Calculated properties

Se3 Te1 Zn4 [I-42m, tetragonal] by the study of doping limits (r2SCAN+rVV10, against HSE06's band edges) → p-type dopability limit above the valence band edge -0.34 eV, E_CBM − E_pin for n-type doping 0.02 eV
Cd1 Te3 Zn2 [Cc, monoclinic] by the study of doping limits (r2SCAN+rVV10, against HSE06's band edges) → p-type dopability limit above the valence band edge -0.49 eV, E_CBM − E_pin for n-type doping 0.24 eV
Mg1 O4 Te1 [P2/c, monoclinic] by the study of doping limits (r2SCAN, against HSE06's band edges) → p-type dopability limit above the valence band edge 1.34 eV
Ge3 Mg2 O8 [P4332, cubic] by the study of doping limits (r2SCAN, against HSE06's band edges) → p-type dopability limit above the valence band edge 2.45 eV
Hg1 Mg2 Se3 [Cc, monoclinic] by the study of doping limits (r2SCAN+rVV10, against HSE06's band edges) → p-type dopability limit above the valence band edge 0.32 eV, E_CBM − E_pin for n-type doping -0.06 eV
In2TeSe4 [I4/m] by the study of doping limits (r2SCAN+rVV10, against HSE06's band edges) → p-type dopability limit above the valence band edge 0.54 eV
Be1 N4 Si2 Zn1 [P21, monoclinic] by the study of doping limits (r2SCAN, against HSE06's band edges) → p-type dopability limit above the valence band edge 1.81 eV, E_CBM − E_pin for n-type doping 1.78 eV
NaCl-type BaTe by the study of doping limits (r2SCAN+rVV10, against HSE06's band edges) → p-type dopability limit above the valence band edge -0.41 eV, E_CBM − E_pin for n-type doping -1.388 eV